Simulation summary

ScIr₂Si (Cmcm, #63) by r2SCAN meta-GGA -> CIELAB lightness L* 75, redness (a*) -4, b* (CIELAB color) -2, C*_ab 4
Ir₆Ga₃Sn₂B₂ (P-62m, #189) by r2SCAN meta-GGA -> CIELAB lightness L* 74, redness (a*) 0.00, b* (CIELAB color) 5, C*_ab 5
Ta₂Te (C2/m, #12) by r2SCAN meta-GGA -> CIELAB lightness L* 76, redness (a*) 1, b* (CIELAB color) 2, C*_ab 2
MgPt6In (P4/mmm) by r2SCAN meta-GGA -> CIELAB lightness L* 85, redness (a*) -7, b* (CIELAB color) 3, C*_ab 8
Sc₈CO₃S₃ (R-3m, #166) by r2SCAN meta-GGA -> CIELAB lightness L* 73, redness (a*) 2, b* (CIELAB color) 19, C*_ab 19
CaMg2Au4Ga (R-3m) by r2SCAN meta-GGA -> CIELAB lightness L* 86, redness (a*) -1, b* (CIELAB color) -5, C*_ab 5
Ca₂NiCu (P2₁/m, #11) by r2SCAN meta-GGA -> CIELAB lightness L* 79, redness (a*) -1, b* (CIELAB color) 2, C*_ab 2
Nb12ZnIn3 (Pmmm) by r2SCAN meta-GGA -> CIELAB lightness L* 81, redness (a*) 4, b* (CIELAB color) 1, C*_ab 4
Mg3ZnGa (P1) by r2SCAN meta-GGA -> CIELAB lightness L* 92, redness (a*) 1, b* (CIELAB color) -1, C*_ab 1
SrLaCu₃ (Cmcm, #63) by r2SCAN meta-GGA -> CIELAB lightness L* 80, redness (a*) 7, b* (CIELAB color) 10, C*_ab 13
TcBe₈Al₃ (P3m1, #156) by r2SCAN meta-GGA -> CIELAB lightness L* 79, redness (a*) -3, b* (CIELAB color) -2, C*_ab 4
Am₂Bi (I4/mmm, #139) by r²SCAN+rVV10 -> CIELAB lightness L* 66, redness (a*) -2, b* (CIELAB color) -3, C*_ab 4
RaSrAs6 (Cm) by r²SCAN+rVV10 -> CIELAB lightness L* 69, redness (a*) -2, b* (CIELAB color) 0.00, C*_ab 2
YRh₆Ga₅ (Cmmm, #65) by r2SCAN meta-GGA -> CIELAB lightness L* 74, redness (a*) -1, b* (CIELAB color) -1, C*_ab 1
TiNb2Pt (P42/mmc) by r2SCAN meta-GGA -> CIELAB lightness L* 85, redness (a*) 0.00, b* (CIELAB color) 1, C*_ab 1
BaMgPdAl (R3m, #160) by r2SCAN meta-GGA -> CIELAB lightness L* 82, redness (a*) -5, b* (CIELAB color) 31, C*_ab 31
Sr₂Ir₃Ge (R-3m, #166) by r2SCAN meta-GGA -> CIELAB lightness L* 84, redness (a*) 1, b* (CIELAB color) 5, C*_ab 6
Mg3AgAu (Pm-3m) by r2SCAN meta-GGA -> CIELAB lightness L* 95, redness (a*) -3, b* (CIELAB color) 6, C*_ab 6
antiperovskite Y₃AlC by r2SCAN meta-GGA -> CIELAB lightness L* 74, redness (a*) 1, b* (CIELAB color) -9, C*_ab 9
Sr₃Mg₂In₄ (C2/m, #12) by r2SCAN meta-GGA -> CIELAB lightness L* 79, redness (a*) 1, b* (CIELAB color) 2, C*_ab 2
PuRu₃C (Pm-3m, #221) by r2SCAN meta-GGA -> CIELAB lightness L* 78, redness (a*) 0.00, b* (CIELAB color) 6, C*_ab 6
ScRh₆P₄ (P-6, #174) by r2SCAN meta-GGA -> CIELAB lightness L* 76, redness (a*) -3, b* (CIELAB color) 1, C*_ab 4
Ca₂PtGe₂ (C2/m, #12) by r2SCAN meta-GGA -> CIELAB lightness L* 70, redness (a*) 3, b* (CIELAB color) -2, C*_ab 4
ZrTi₂H₄ (Fd-3m, #227) by r2SCAN meta-GGA -> CIELAB lightness L* 82, redness (a*) 3, b* (CIELAB color) 15, C*_ab 15
Ti₄CrCo₃ (P4/mmm, #123) by r2SCAN meta-GGA -> CIELAB lightness L* 77, redness (a*) 0.00, b* (CIELAB color) -4, C*_ab 4
Sc₄TcTl₃ (P4/mmm, #123) by r2SCAN meta-GGA -> CIELAB lightness L* 78, redness (a*) -1, b* (CIELAB color) 0.00, C*_ab 1
Pd12PtIn3 (P4/mmm) by r2SCAN meta-GGA -> CIELAB lightness L* 82, redness (a*) 0.00, b* (CIELAB color) 0.00, C*_ab 1
CuAg₁₂In₃ (P4/mmm, #123) by r2SCAN meta-GGA -> CIELAB lightness L* 93, redness (a*) -2, b* (CIELAB color) 13, C*_ab 13
Pd₂GeSb (Pmc2₁, #26) by r2SCAN meta-GGA -> CIELAB lightness L* 80, redness (a*) 1, b* (CIELAB color) 1, C*_ab 2
Mg₆Pt₂Au (P-3m1, #164) by r2SCAN meta-GGA -> CIELAB lightness L* 87, redness (a*) 1, b* (CIELAB color) 5, C*_ab 5
CaY₂Pt₉ (R-3m, #166) by r2SCAN meta-GGA -> CIELAB lightness L* 82, redness (a*) 0.00, b* (CIELAB color) 5, C*_ab 5
CaPt₂O₆ (P-31m, #162) by r2SCAN meta-GGA -> CIELAB lightness L* 49, redness (a*) -7, b* (CIELAB color) -1, C*_ab 8